Computed values

1. LaScO3/KTaO3 on BiSc0.75Lu0.25O3(001): a dielectric-dependent hybrid + SOC hole barrier from the first layer into the second -0.078 eV, theoretical first layer's gap 6.160 eV, theoretical second layer's gap 3.623 eV
2. MoIr contact on SiGe (100): r²SCAN interface energy -0.02 J/m²
3. NiAl(001) film on GaAs(001) substrate, Be on the Ga site at the interface, impurity sheet density 0.78×10¹⁴ cm⁻²: r²SCAN (remark: an idealized interface; this method failed its lab check on Si and Ge) shift of the electron barrier (doped less clean) 0.20 eV
4. P-4m2 AlInAs2(001) [zincblende (100)] on F-43m CuI(100), fit 2: r²SCAN+rVV10 with HSE06 band edges (remark: not checked against measurements) valence offset (film less substrate) 0.51 eV, conduction offset (film less substrate) -0.64 eV